DFT results

An O atom (bonded to 3 Ga at 1.82 to 1.96 Å) in gallium zinc oxide (amorphous, 2 Ga per 1 Zn) (defect-free quenched configuration #3) was studied in HSE06 on r2SCAN geometries (remark: such values missed their lab check; a learned potential made the glass), where its quadrupole coupling C_Q of ¹⁷O equals 3.77 MHz.
Within TASK, interstitial oxygen near the interface between amorphous ZrO2 and the underlying amorphous Al2O3 (charge-dependent bonding (+2: 2 Al + 1 Zr, -2: 3 Al), 0.9 Å within a-Al2O3 from interface 1) (remark: one site in one model; the defect moves or rebonds away from this site; not converged with the cell's size; its depth differs with its charge; the same calculation in HSE06 missed its lab check) is found to have an effective correlation energy U (charge 0) of 1.64 eV and an effective correlation energy U (charge -1) of -0.71 eV.
Within r2SCAN meta-GGA, Mg on the Al site neighboring C on the O site in α-aluminium oxide (ground-state configuration in each charge state) (remark: not checked against measurements) is found to have a transition level above valence band (0/-1) of 2.46 eV, a pressure coefficient of the transition level's height above the valence band (0/-1) of 3 meV/GPa and a pressure coefficient of the transition level's depth below the conduction band (0/-1) of 46 meV/GPa.
Within DD-r2SCAN, F on the O site neighboring F on the O site in cubic scandium(III) oxide (Ia-3) (ground-state configuration in each charge state) (remark: the pair may not be bound; not checked against measurements) is found to have a transition level above valence band (+2/0) of 5.59 eV, a pressure coefficient of the transition level's height above the valence band (+2/0) of 7 meV/GPa and a pressure coefficient of the transition level's depth below the conduction band (+2/0) of 2 meV/GPa.
The reaction OH(surface) + HBr(g) → Br(surface) + H2O(g) on OH/H-terminated AlN(10-10) (OH on every top Al, H on every top N) with 1.1 OH nm⁻² exchanged for Br (0.93 nm² supercell) was studied in rev-vdW-DF2//r2SCAN+rVV10 (remark: not checked against measurements; the starting surface has a lower form), where its mean reaction energy (from zero up to this coverage) equals -0.15 eV.
Within PBEsol ΔSCF on r2SCAN+rVV10 geometries, a C atom (in C4H11N2Sb; bonded to 3 H and N; C-N 1.47 Å; one of 2 alike) of the adsorbed product of the step O-Sb(NMe2)2* + H → O-Sb(NMe2)(NMeCH2)* + H2 (earlier: Sb(NMe2)3 binds at O-H and loses NMe2 as HNMe2) on α-cristobalite SiO2(101) with 4.9 Q³ silanols/nm² (at a coverage of 0.61/nm²) (remark: its lab check passed, but had no case like this; the product may have lower forms; less sure, as electrons probably drifted into a level that the hole pulls down) is found to have a core-level C 1s binding energy (from the vacuum level of the adsorbate-free surface, calibrated to one measured line) of 291.30 eV.
Within HSE06 hybrid DFT, Cd on the Ge site in tetragonal germanium oxide (charge 0, spin 1, about D2h symmetry, nucleus: O with 3 Ge at 1.87 to 1.91 Å, 4.44 Å from the atom with the most spin, mean of 8 alike) is found to have an isotropic ¹⁷O hyperfine coupling a of -1.08 MHz, an axial ¹⁷O hyperfine coupling b (A∥ = a + 2b) of -1.79 MHz, a quadrupole coupling eQVzz/h of ¹⁷O of 7.87 MHz, a field-gradient asymmetry η of 0.11, a net spin on the atom (in its Voronoi cell) of 0.018 electrons and a net p spin on the atom (in its PAW sphere) of 0.016 electrons.
Within HSE06 ΔSCF on r2SCAN geometries, a Zn atom (with a share of the trapped electrons; neighbours O at 2.05, 2.11, 2.11 and 2.33 Å; nearest metal Ga at 2.41 Å; 5.27 Å from the defect) at interstitial H (charge -1; as a hydroxyl; nearest metals Ga at 2.3 Å, In at 2.6 Å, In at 2.8 Å, In at 2.8 Å and Ga at 3.0 Å) in amorphous In-Ga-Zn oxide (In:Ga:Zn = 3:1:2) (remark: not checked against measurements; a learned potential made the glass; it may ionize in a larger cell; metals trap two of the electrons, and in HSE06 such forms are almost never as stable as charge +1; without the cell's charged background, about 0.2 eV higher per unit of positive charge) is found to have a core-level Zn 2p binding-energy shift (relative to its element's mean in the defect-free film) of -0.48 eV.
Within dielectric-dependent r2SCAN hybrid on r2SCAN geometries, ruthenium interstitial at the 90° Shockley partial in silicon (Fd-3m) (Burgers vector 1/6⟨112⟩, line along ⟨110⟩, glide plane (111), core structure: glide set, with the single-period reconstruction, one defect per 15.4 Å of line) (remark: the same calculation in r2SCAN missed its lab check) is found to have a binding energy to the dislocation (positive if they attract, charge 0) of 1.14 eV.
the Nb_3 cluster on Mo(110) with a 1/2 ML (2×1) O overlayer in threefold hollows (lowest-energy configuration found, surface reaction allowed) was studied in DFT (PBEsol) (remark: the same calculation in r2SCAN+rVV10 missed its lab check; it reacts with the surface, and a lower structure may well be missing), where its binding energy per atom against isolated adatoms (positive if bound) equals 1.19 eV and its energy per atom relative to the bulk metal equals 0.04 eV.
Within r2SCAN meta-GGA, an O atom (bonded to 3 Ga; 1.96 Å from the defect) at an O vacancy holding one H (charge +1; as H on metal; the missing O was bonded to 3 Ga; nearest metals Ga at 1.7 Å, Ga at 2.1 Å, Ga at 2.3 Å, Ga at 3.3 Å and Ga at 3.3 Å) in Ga2O3 in the amorphous state (remark: not checked against measurements; a learned potential made the glass; without the cell's charged background, about 0.2 eV higher per unit of positive charge; with the core hole its sign may differ) is found to have an initial-state O 1s binding-energy shift (relative to its element's mean in the defect-free film) of -0.24 eV and an initial-state O 1s binding-energy shift (relative to the same atom without the defect) of -0.01 eV.
Be on the Hf site in m-hafnium dioxide (charge -1, spin 1/2, about C1 symmetry, nucleus: Hf with 7 O at 2.03 to 2.20 Å, 2.19 Å from the atom with the most spin) was studied in HSE06 hybrid DFT (remark: this charge is never the stable one), where its net spin on the atom (in its Voronoi cell) equals -0.013 electrons, its net s spin on the atom (in its PAW sphere) equals -0.001 electrons, its net p spin on the atom (in its PAW sphere) equals -0.001 electrons and its net d spin on the atom (in its PAW sphere) equals -0.013 electrons.
Within PBE0-D3(BJ)/SMD//B3LYP-D4, the aqueous cleavage of the Si-N bond of Si(NHSiH3)(OH)2-NHSiH3 (a cluster model of silicon nitride) by HF2⁻ (3 further explicit waters, etchant at 1 mol/L, associative path) (remark: this method missed its lab check; the change with temperature is unreliable; ωB97M-V's Si-N barriers are far below those from measured etch rates) is found to have a log10 of the Eyring rate per bond in s⁻¹ (80 °C, 1 mol/L of etchant) of 2.9.
the aqueous cleavage of the Si-N bond of SiF3-N(SiH3)2 (a cluster model of silicon nitride) by H2O2 with its O-O bond intact (1 M etchant, 3 more waters treated explicitly, associative channel) was studied in PBE0-D3(BJ)/SMD//B3LYP-D4 (remark: this method missed its lab check; ωB97M-V's Si-N barriers are far below those from measured etch rates), where its Gibbs energy barrier at 25 °C (largest rise from the reactants or any minimum reached first) equals 54.9 kJ/mol and its log10 of the Eyring rate per bond in s⁻¹ (25 °C, 1 mol/L of etchant) equals 3.2.
Within rev-vdW-DF2//r2SCAN+rVV10, the removal of one surface atom as Al(g) on N-adsorbed Al(100) (θ = 18.9 N/nm², initially adsorbate-free surface) (1.27 nm² supercell) (remark: not checked against measurements; a rebuilt layer, which a real surface needn't reach; an upper bound) is found to have a removal energy (at the easiest site found, with any ligands taken from the surface) of 3.53 eV.
Within RPBE//rev-vdW-DF2, CH2 adsorbed on Ir(111) precovered with 2.9 PF3 per nm² (1.03 nm² cell) (remark: the same calculation in rev-vdW-DF2 missed its lab check on clean surfaces; an adsorbed state may be short-lived) is found to have a formation energy (against CH4(g) and H2(g)) of 1.12 eV and a change in adsorption energy from the clean surface (positive if weaker) of 0.00 eV.
A freestanding 1.75 nm (001) film of titanium monosilicide (Pnma) (atomic layers: 28, termination: Si/Ti on both faces, cut 1.13 Å above the next Si/Ti layer, temperature: 300 K, transport direction: [010]) was studied in PBEsol on rescaled r2SCAN geometries (remark: not checked against measurements), where its ballistic conductance per width (Fermi level shifted by -0.2 eV) equals 8.50 G₀/nm, its ballistic conductance per width (Fermi level shifted by -0.1 eV) equals 7.64 G₀/nm, its ballistic conductance per width (Fermi level shifted by +0.1 eV) equals 5.86 G₀/nm and its ballistic conductance per width (Fermi level shifted by +0.2 eV) equals 6.36 G₀/nm.
interstitial N at the coincidence interface of Si-terminated CoSi2(111) with bcc Ta(110) (Γ = 1/1.22 atoms/nm², 5:8 interface supercell, twisted by 24.7°, Ta lattice strained 0.5% and -1.5%) was studied in DFT (PBEsol) (remark: the same calculation in r2SCAN missed its lab check; an idealized interface, with no sites tried inside the Ta; the conductor would break within itself first), where its Rice-Wang change in the work of separation per solute atom (negative if embrittling) (solute on the CoSi2 fracture surface) equals 1.94 eV.
the surface reaction MoCl5(ads) + SiI3(ads) → MoCl4(ads) + SiClI3(ads) on Si-terminated Mo5Si3(110) was studied in RPBE//rev-vdW-DF2 (remark: the saddle has no imaginary mode on a rigid slab; further bonds break past the saddle), where its activation barrier from the separately adsorbed reactants equals 0.72 eV.
Within HSE06 ΔSCF on r2SCAN geometries, the O atom (of those within 4 Å) whose 1s level changes most at an O vacancy (charge 0) in amorphous Ga-Zn oxide (Ga:Zn = 1:2) (remark: not checked against measurements; a learned potential made the glass; some sites include a lasting rearrangement of the glass) is found to have a core-level O 1s binding-energy shift (relative to its element's mean in the defect-free film, mean over the 5 sites where it's bonded to 1 Ga and 3 Zn) of -0.24 eV and a core-level O 1s binding-energy shift (relative to its element's mean in the defect-free film, mean over the 8 sites where it's bonded to 4 Zn) of -0.54 eV.
Within r2SCAN+rVV10, single Pb atom on freestanding 1T-HfS2 monolayer with two S vacancies at nearest sites on opposite faces (remark: this method missed its lab check) is found to have a binding energy (at its deepest site, against the free atom, positive if bound) of 2.78 eV, an energy relative to the free atom (at the transition state for passing through) of -1.62 eV, an energy relative to bulk Pb (at its deepest site) of 0.32 eV, an energy relative to bulk Pb (at the transition state for passing through) of 1.48 eV, an energy relative to an adatom on the pristine sheet (at its deepest site) of -0.94 eV and an energy relative to an adatom on the pristine sheet (at the transition state for passing through) of 0.22 eV.
atomic chlorine adsorbed on the aluminum-terminated (100) surface of NiAl (lowest-energy site at a coverage of 1.5 Cl/nm²) was studied in rev-vdW-DF2 (remark: this method missed its lab check on pure metals; the clean slab may be magnetic), where its adsorption energy (Cl taken from gaseous HCl minus ½ H2, negative if exothermic) equals -2.05 eV.
Within HSE06 ΔSCF, an N atom (bonded to 3 Al at 1.81 to 1.82 Å; 0.0 Å from the defect's centre; 1.3 Å into the Al0.25Ga0.75N from the interface at the N face (000-1) of Al0.25Ga0.75N) at an N dangling bond (backed by three Al) (charge -1; 1.3 Å into the Al0.25Ga0.75N from the interface at the N face (000-1) of Al0.25Ga0.75N) in a stack of Al0.25Ga0.75N(0001) with an overlayer of Al2O3 (remark: atoms' shifts narrowly missed their lab check; one small model of the interface; the glass has partly ordered) is found to have a core-level N 1s binding-energy shift (relative to the mean line inside the Al0.25Ga0.75N without the defect) of -2.15 eV.
Within RPBE//rev-vdW-DF2, atomic O on NiSi2(111), Si termination, precovered by 15.6 Si per nm² (supercell area of 1.15 nm²) (remark: the same calculation in rev-vdW-DF2 missed its lab check on clean surfaces) is found to have a formation energy (against H2O(g) and H2(g)) of -0.26 eV and a change in adsorption energy from the clean surface (positive if weaker) of -0.37 eV.